## gaseous BS, name: boron monosulfide
B2GP-PLYP-D3(BJ)//ωB97X-D3(BJ) results
remark: not checked against measurements
vertical ionization potential: 11.29 eV
adiabatic ionization energy: 11.10 eV
E(neutral) − E(anion) with both at the neutral equilibrium geometry: 2.09 eV
E(neutral) − E(anion) at the anion's equilibrium geometry: 2.29 eV

## gaseous CrOF2, name: difluorooxochromium
r²SCAN-D4//ωB97X-D3(BJ) results
remark: not checked against measurements
vertical ionization potential: 11.20 eV
adiabatic ionization energy: 10.74 eV
E(neutral) − E(anion) with both at the neutral equilibrium geometry: 1.54 eV
adiabatic electron affinity: 2.03 eV

## gaseous GaH(NMe2), name: (dimethylamido)hydridogallium
B2GP-PLYP-D3(BJ)//ωB97X-D3(BJ) results
remark: not checked against measurements
vertical ionization potential: 7.69 eV
adiabatic ionization energy: 6.50 eV
E(neutral) − E(anion) with both at the neutral equilibrium geometry: 0.73 eV
adiabatic electron affinity: 1.24 eV
E(neutral) − E(anion) at the anion's equilibrium geometry: 1.59 eV

## gaseous SiMe2(nPr), name: dimethyl(propyl)silicon
CCSD(T)//ωB97X-D3(BJ) results
remark: not checked against measurements
vertical ionization potential: 7.11 eV
adiabatic ionization energy: 6.07 eV
E(neutral) − E(anion) with both at the neutral equilibrium geometry: 0.34 eV
E(neutral) − E(anion) at the anion's equilibrium geometry: 1.51 eV